[DFT (PBEsol)] LaHfNi₂Ge₂ (No. 164), at the lattice parameters of LaTiNi₂Ge₂: phonon-limited resistivity at 300 K = 42 μΩ cm
[DFT (r2SCAN)] WPd₃Cu₂ (No. 123): phonon-limited resistivity at 300 K = 15 μΩ cm
[DFT (PBEsol)] ScHfZr2 (Cmmm): phonon-limited resistivity at 300 K = 45 μΩ cm
[DFT (r2SCAN)] PdIn2 (Fm-3m): phonon-limited resistivity at 300 K = 6 μΩ cm
[DFT (r2SCAN)] ZrVN₂ (No. 174): phonon-limited resistivity at 300 K = 111 μΩ cm
[DFT (PBEsol)] hcp Cd, -1.5% [11-20] uniaxial strain: phonon-limited resistivity at 300 K = 7 μΩ cm; vs experiment: unstrained Cd (P63/mmc): resistivity = 6.83 μΩ cm (273 K, electrodeposit)
[DFT (r2SCAN)] CoZnSi (No. 11), at the lattice parameters of CoAlSi: phonon-limited resistivity at 300 K = 19 μΩ cm
[DFT (r2SCAN)] Rh₃Pt (No. 139): phonon-limited resistivity at 300 K = 6 μΩ cm
[DFT (PBEsol)] Pt₇Pd (No. 225): phonon-limited resistivity at 300 K = 9 μΩ cm
[DFT (PBEsol)] VNi₂Zn (No. 123): phonon-limited resistivity at 300 K = 12 μΩ cm
[DFT (r2SCAN)] YRhNi (No. 74): phonon-limited resistivity at 300 K = 29 μΩ cm
[DFT (r2SCAN)] LaNiCuSi₂ (No. 119): phonon-limited resistivity at 300 K = 14 μΩ cm